First-principles data

r2SCAN+rVV10 on rescaled r2SCAN geometries run on Ti (P6_3/mmc), C at an interstitial site (C_{i}), lowest-energy site, C coordinated by 6 Ti, C from CH4 with H2 released (remark: the same calculation in r2SCAN missed its lab check on heats of solution) finished: E_sol (no ZPE) = -0.71 eV, ZPE-corrected solution energy (ZPE from r2SCAN) = -1.27 eV